Calculated properties

formula  case  functional  remark  result
HfCp2Cl2 adsorbed on amorphous SiO2 with 4.1 F per nm²  molecular adsorption, coverage 0.69 nm⁻²  rev-vdW-DF2//r²SCAN+rVV10  not checked against measurements; one small patch, and a learned potential made the glass; the surface is metastable, as it has a lower form  adsorption energy, negative when adsorption is favourable -0.65 eV
CO on amorphous HfO2 with 6.7 OH/nm²  molecular adsorption, coverage 0.84 nm⁻²  RPBE-D3//r²SCAN+rVV10  not checked against measurements; one small patch, and a learned potential made the glass  adsorption energy, negative when adsorption is favourable -0.32 eV
TiCp2Cl2 adsorbed on bare Cu(111)  molecular adsorption, coverage 1.14 nm⁻²  vdW-DF2  the same calculation in r2SCAN+rVV10 missed its lab check  adsorption energy, negative when adsorption is favourable -0.78 eV
AlMe2Cl adsorbed on fluorinated α-Al2O3(0001), with 5.1 terminal F and 5.1 bridging F per nm²  coverage 0.73 per nm², intact  rev-vdW-DF2//r²SCAN+rVV10  not checked against measurements; counts from the monomer, though the vapour can be largely dimers  adsorption energy, negative when adsorption is favourable -1.55 eV
SiBr4 adsorbed on Si-terminated C54-TiSi2(111)  -  rev-vdW-DF2  this method missed its lab check  surface binding energy of the adsorbate, E_b (negative if bound) -0.48 eV; formation energy taking HBr(g), SiH4(g) and H2(g) as reference states -3.47 eV
CF4 at the mono-H-terminated Si(111) surface, one H per topmost Si  molecular adsorption, coverage 0.87 nm⁻²  r²SCAN+rVV10  not checked against measurements  adsorption energy, negative when adsorption is favourable -0.13 eV
adsorption structure of TiCl4 on bare, non-hydroxylated α-MoO3(010)  molecular adsorption, coverage 0.77 nm⁻²  rev-vdW-DF2//r²SCAN+rVV10  not checked against measurements  adsorption energy, negative when adsorption is favourable -0.28 eV
Ta(NMe2)5 adsorbed on Ru(0001), with a quarter layer of O in hcp hollows (2×2)  molecular adsorption, coverage 0.99 nm⁻²  rev-vdW-DF2  not checked against measurements  adsorption energy, negative when adsorption is favourable -1.68 eV
cyclo[CH2CH2CH2CH2CH2CH2](ads) on Mo5Si3(110), Si-terminated  -  r²SCAN+rVV10//rev-vdW-DF2  the same calculation in rev-vdW-DF2 missed its lab check  surface binding energy of the adsorbate, E_b (negative if bound) -0.52 eV; formation energy w.r.t. CH4(g) + H2(g) 3.83 eV
Ti(OiPr)4 adsorbed on bare cubic TaN(100), distorted  molecular adsorption, coverage 0.65 nm⁻²  r²SCAN+rVV10  this method missed its lab check; the thin slab distorts; the surface is metastable, as it has a lower form  adsorption energy, negative when adsorption is favourable -5.35 eV
CH3CH(CH3)NH2 adsorbed on Ni/Si-terminated NiSi(111)  -  rev-vdW-DF2  this method missed its lab check  surface binding energy of the adsorbate, E_b (negative if bound) -1.57 eV; formation energy taking CH4(g), NH3(g) and H2(g) as reference states 0.51 eV
PH3 adsorbate on NH2/NH-terminated β-Si3N4(0001) (6.0 NH2 nm⁻², 6.0 NH nm⁻²)  molecular adsorption, coverage 0.67 nm⁻²  HSE06-D3//r²SCAN+rVV10  not checked against measurements  adsorption energy, negative when adsorption is favourable -0.30 eV